First-principles data

We ran r²SCAN on a defect pair of a C substitutional on S and a Cl substitutional on S in 2H-MoS2 (2H polytype, at the measured lattice, charge -1, C3v symmetry, local vibrational mode: the highest of 2, 2-fold degenerate) and found that its share of the mode's kinetic energy (on the defect's C) is 0.94. When a defect pair of a C substitutional and H in an interstitial position in Si (charge 0, C3v symmetry, local vibrational mode: the 3rd highest of 4, 2-fold degenerate) is calculated with r²SCAN, the share of the mode's kinetic energy (on the defect's C) is 0.69, the share of the mode's kinetic energy (on a Si 1.97 Å from the defect's C, the highest in share of 3 such) is 0.08, the share of the mode's kinetic energy (on a Si 1.97 Å from the defect's C, the 2nd highest in share of 3 such) is 0.08, the share of the mode's kinetic energy (on a Si 1.97 Å from the defect's C, the 3rd highest in share of 3 such) is 0.07 and the share of the mode's kinetic energy (on the defect's H) is 0.07. We ran r²SCAN on a defect pair of a Sc substitutional on Zr and H in an interstitial position in monoclinic ZrO2 (space group P21/c) (charge 0, C1 symmetry, local vibrational mode: the highest of 3, mainly a stretch of O-H) and found that its share of the mode's kinetic energy (on the defect's H) is 0.94 and its share of the mode's kinetic energy (on an O 0.98 Å from the defect's H) is 0.06. When a defect pair of a C substitutional on O and Cu in an interstitial position in sapphire (Al2O3) (charge -1, C1 symmetry, local vibrational mode: the 2nd highest of 2) is calculated with r²SCAN, the share of the mode's kinetic energy (on the defect's C) is 0.76, the share of the mode's kinetic energy (on an Al 1.91 Å from the defect's C) is 0.06 and the angle of the motion from the c axis (for the defect's C) is 80 degrees. When Al on Si's site next to C on Si's site in 4H-SiC (space group P63mc) (4H polytype, charge -1, C1 symmetry, local vibrational mode: the highest of 3, mostly of atoms other than the defect's C, in a phonon gap) is calculated with r²SCAN, the share of the mode's kinetic energy (on a C 1.68 Å from the defect's C) is 0.30, the share of the mode's kinetic energy (on a C 1.69 Å from the defect's C) is 0.18, the share of the mode's kinetic energy (on a C 1.71 Å from the defect's C) is 0.09, the share of the mode's kinetic energy (on the defect's C) is 0.06 and the share of the mode's kinetic energy (on a C 1.63 Å from the defect's C) is 0.03. We ran r²SCAN on a defect pair of an Al substitutional on In and a C substitutional on O in cubic In2O3 (charge +2, C1 symmetry, local vibrational mode: the 4th highest of 7) (remark: the structure may be metastable in r2SCAN) and found that its share of the mode's kinetic energy (on the defect's Al) is 0.45, its share of the mode's kinetic energy (on an O 1.78 Å from the defect's Al, the higher in share of 2 such) is 0.28, its share of the mode's kinetic energy (on an O 1.78 Å from the defect's Al, the lower in share of 2 such) is 0.24 and its angle of the motion from a ⟨110⟩ direction (for the defect's Al) is 1 degrees. We ran r²SCAN on H in an interstitial position in ZnO (charge +1, C3v symmetry, local vibrational mode: the highest of 3, mainly a stretch of O-H) and found that its share of the mode's kinetic energy (on the defect's H) is 0.94, its share of the mode's kinetic energy (on an O 0.97 Å from the defect's H) is 0.06 and its angle of the motion from the c axis (for the defect's H) is 0 degrees. We ran r²SCAN on a defect pair of a vacancy on the Zr sublattice and H in an interstitial position in ordered Hf0.5Zr0.5O2 (space group Pc) (polar orthorhombic phase, Hf and Zr in alternate (001) planes, charge -1, C1 symmetry, local vibrational mode: the highest of 3, mainly a stretch of O-H) and found that its share of the mode's kinetic energy (on the defect's H) is 0.94 and its share of the mode's kinetic energy (on an O 0.98 Å from the defect's H) is 0.06. We ran r²SCAN on Ga on Ge's site next to interstitial H in rutile GeO2 (space group P42/mnm) (charge 0, C1 symmetry, local vibrational mode: the 2nd highest of 3, a bend or wag of H across its bond to O) and found that its share of the mode's kinetic energy (on the defect's H) is 0.96, its share of the mode's kinetic energy (on an O 0.98 Å from the defect's H) is 0.03 and its angle of the motion from the c axis (for the defect's H) is 82 degrees. When Si on Ga's site next to interstitial H in wurtzite GaN (space group P63mc) (charge 0, Cs symmetry, local vibrational mode: the 10th highest of 11, in a phonon gap) is calculated with r²SCAN, the share of the mode's kinetic energy (on an N 1.82 Å from the defect's Si, the 3rd highest in share of 3 such) is 0.03 and the angle of the motion from the c axis (for the defect's Si) is 87 degrees. When Si on the Hf site in zircon-type HfSiO4 (charge 0, Cs symmetry, local vibrational mode: the 4th highest of 4, mostly of atoms other than the defect's Si, in a phonon gap) is calculated with r²SCAN (remark: the structure may be metastable in r2SCAN; may lie within the host's longitudinal optical band), the share of the mode's kinetic energy (on an O 1.74 Å from the defect's Si) is 0.53, the share of the mode's kinetic energy (on a Si 2.55 Å from the defect's Si) is 0.12, the share of the mode's kinetic energy (on an O 1.89 Å from the defect's Si) is 0.09, the share of the mode's kinetic energy (on the defect's Si) is 0.04, the share of the mode's kinetic energy (on an O 1.79 Å from the defect's Si, the higher in share of 2 such) is 0.02 and the share of the mode's kinetic energy (on an O 1.79 Å from the defect's Si, the lower in share of 2 such) is 0.02. When C on Si's site next to F on O's site in alpha-quartz SiO2 (space group P3221) (charge +1, C1 symmetry, local vibrational mode: the 2nd highest of 4) is calculated with r²SCAN, the share of the mode's kinetic energy (on the defect's C) is 0.67, the share of the mode's kinetic energy (on an O 1.28 Å from the defect's C, the higher in share of 2 such) is 0.14, the share of the mode's kinetic energy (on an O 1.28 Å from the defect's C, the lower in share of 2 such) is 0.13, the share of the mode's kinetic energy (on an O 1.27 Å from the defect's C) is 0.02 and the angle of the motion from the c axis (for the defect's C) is 70 degrees.